First-principles data

## mullite-type Al₄Bi₂O₉, gap: G0W0, wavelength: 248, period: 100, width: 30, height: 150
r²SCAN with the gap of G0W0@r²SCAN, with independent particles results
n_film(248 nm): 2.19
thin-film extinction coefficient (k) at λ = 248 nm: 0.00

## Th3OsTe2 [C2/m]
HSE06 results
density: 10.27 g/cc
E_compound − E_competing phases: -42 meV per atom

## CaGeTe2 [Pm]
a photodiode's simulation (drift-diffusion, with HSE06's gap and carriers and r²SCAN+rVV10's spectrum) results
PD bandwidth: 24.74 GHz
bandwidth-efficiency product: 24.63 GHz
J_sat: 8759.8 A/cm²
QE (λ = 940 nm): 100 %

## double perovskite Ca₂O₆SbSc
HSE06 results
calculated smallest direct gap: 5.98 eV